Simulation summary

Q: What does optB88-vdW give for Mg3Y3PdCuAl (P3)?
A: The mean density of states in a window of roughly ±0.4 eV centred on EF is 0.733 states/eV per atom.